First-principles data

[r2SCAN meta-GGA] Ga2Sr3O6 (space group I4/mmm), v_{O}× defect, site 8g at 0 0.5 0.08, O-rich: defect formation energy (no ionic relaxation) = 4.86 eV, change in net magnetic moment = 0.0 μ_B
[r2SCAN+rVV10] In4Bi2S9 (space group P21/m), v_{In}× defect, site 2e at 0.14 0.25 0.68, In-rich: defect formation energy (no ionic relaxation) = 5.98 eV, change in net magnetic moment = 1 μ_B
[r2SCAN+rVV10] W2ZrO8 (space group P-3m1), v_{O}× defect, site 2d at 1/3 2/3 0.63, O-rich: defect formation energy (no ionic relaxation) = 5.54 eV, change in net magnetic moment = 0.0 μ_B
[r2SCAN meta-GGA] TaCu3Se3S (space group R3m), v_{Se}× defect, Se-rich: defect formation energy (no ionic relaxation) = 4.25 eV, change in net magnetic moment = 0.0 μ_B
[r2SCAN meta-GGA] ordered Mg0.75Cd0.25O (space group Pmn21), v_{Mg}× defect, site 4b at 0.25 0.66 0.0, Mg-rich: defect formation energy (no ionic relaxation) = 9.95 eV, change in net magnetic moment = 2 μ_B
[r2SCAN+rVV10] Sb2Se3 (space group C2/m), v_{Se}× defect, site 4i at 0.28 0 0.35, Se-rich: defect formation energy (no ionic relaxation) = 1.68 eV, change in net magnetic moment = 0.0 μ_B
[r2SCAN meta-GGA] VNbO5 (space group Pnma), Va_{O}× defect, site 4a at 0 0 0, O-rich: defect formation energy (no ionic relaxation) = 6.01 eV
[r2SCAN+rVV10] ordered ZnTe0.5Se0.5 (space group I-42d), v_{Te}× defect, Te-rich: defect formation energy (no ionic relaxation) = 4.44 eV, change in net magnetic moment = 0.0 μ_B
[r2SCAN meta-GGA] orthorhombic TaLaO4, v_{O}× defect, site 4a at 0 0.09 0.58, O-rich: defect formation energy (no ionic relaxation) = 6.67 eV, change in net magnetic moment = 0.0 μ_B
[r2SCAN meta-GGA] IrV2B2 (space group Pnnm), Va_{B}× defect, site 4g at 0.38 0.27 0, B-rich: defect formation energy (no ionic relaxation) = 1.99 eV, change in net magnetic moment = 0.0 μ_B
[r2SCAN meta-GGA] orthorhombic GaNdO3, v_{Nd}× defect, Nd-rich: defect formation energy (no ionic relaxation) = 15.03 eV, net magnetic moment change without the 4f contribution = 1 μ_B
[r2SCAN meta-GGA] NiZr4P (space group P4/mcc), v_{Ni}× defect, Ni-rich: defect formation energy (no ionic relaxation) = 2.14 eV, change in net magnetic moment = 0.0 μ_B